1. Bi2Ga2Zr5 (space group Cmce): DFT-r2SCAN reflectance at a wavelength of 450 nm 41 %, reflectance at a wavelength of 550 nm 45 %, reflectance at a wavelength of 633 nm 47 %, reflectance at a wavelength of 650 nm 47 %
2. InCs3As2 (space group Ibam): r2SCAN+rVV10 DOS effective mass m_d* of the conduction band 0.21 m_e, 300 K effective density of conduction-band states N_C 2.4e+18 cm^-3, energy of the next conduction band above the lowest one 0.80 eV, hole eff. mass 1.9 m_e, density of states effective mass of holes 3.1 m_e, effective valence band density of states (300 K) 1.4e+20 cm^-3
3. Sc7Pd2TeSe (space group Imm2): DFT-r2SCAN Sc 3d electron count per atom (filled states) 1.8, normalized first moment of the occupied Sc 3d projected density of states about E_F -1.68 eV, Pd 4d electron count per atom (filled states) 9.2, normalized first moment of the occupied Pd 4d projected density of states about E_F -3.88 eV, Te 5s electron count per atom (filled states) 1.7, normalized first moment of the occupied Te 5s projected density of states about E_F -12.59 eV
4. ThOSe (space group P4/nmm): r2SCAN shifted to the HSE06 gap index of refraction at 589 nm for light polarized perpendicular to the c-axis 2.94, refractive index n in the crystallographic c direction at λ = 589 nm 2.76
5. Ta3TiMg4N8 (space group R-3m): DFT-r2SCAN unsigned quadrupole coupling constant (QCC) of Ta 422 MHz, frequency of the uppermost Ta NQR line 85.8 MHz
6. La3Ga5SiO14 (space group P3): DFT-r2SCAN K_0 96 GPa
7. Sc2IrPdAl4 (space group Amm2): DFT-r2SCAN real permittivity ε′ at 633 nm -2.5, Im(ε) at 633 nm 17
8. Cs2NaNiF6 (space group C2/m): r2SCAN+U ΔH_f -2.7 eV per atom
9. Bi2Au2Ag (space group P4/mbm): DFT-r2SCAN Bi 6p electron count per atom (filled states) 3.3, normalized first moment of the occupied Bi 6p projected density of states about E_F -3.35 eV
10. MnMgCa3O6 (space group R-3c): r2SCAN+U modulus of elasticity in shear 83.3 GPa, Young's modulus E 207 GPa, negative ratio of transverse to axial strain 0.24, ρ_calc 3.88 g/cm^3, bulk modulus under hydrostatic loading 133 GPa, Ranganathan–Ostoja-Starzewski anisotropy index 0.27
11. GaZnCuNi (space group P4mm): DFT-r2SCAN average partial charge on nickel by Bader partitioning -0.32 e, average partial charge on copper by Bader partitioning -0.17 e, average partial charge on zinc by Bader partitioning 0.21 e, average partial charge on gallium by Bader partitioning 0.27 e
12. Ba3VB3O9 (space group R-3): r2SCAN+U first-neighbor distance r(B–O) 1.37 Å, first-neighbor distance r(V–O) 2.02 Å, first-neighbor distance r(Ba–O) 2.70 Å
13. Ga2Zr4CN (space group P-3m1): DFT-r2SCAN C 2p electron count per atom (filled states) 3.3, normalized first moment of the occupied C 2p projected density of states about E_F -3.18 eV, N 2p electron count per atom (filled states) 4.0, normalized first moment of the occupied N 2p projected density of states about E_F -5.32 eV
14. Fe5Ge3O12 (space group Fdd2): r2SCAN+U first-neighbor distance r(Ge–O) 1.73 Å, first-neighbor distance r(Fe–O) 1.96 Å
15. AlH5 (space group P2/m): DFT-HSE06 theoretical direct gap E_g^dir 3.35 eV, theoretical E_gap with SO coupling 3.29 eV
16. TlKCsSb (space group Amm2): r2SCAN+rVV10 Tl 6p electron count per atom (filled states) 1.9, Sb 5s electron count per atom (filled states) 1.7, centroid of the occupied Sb 5s PDOS (E_VBM = 0) -7.99 eV, Sb 5p electron count per atom (filled states) 4.0, centroid of the occupied Sb 5p PDOS (E_VBM = 0) -1.01 eV